Simulation summary

AlIn3As3Sb [Pm, no. 6]
functional: SOGGA
wavenumber of the lowest-lying optical phonon at the Brillouin zone centre (negative if imaginary): 29.01 cm-1

ZrHf2S4Se2 [P3m1, no. 156]
functional: r2SCAN+D3(BJ)
wavenumber of the lowest-lying optical phonon at the Brillouin zone centre (negative if imaginary): 19.19 cm-1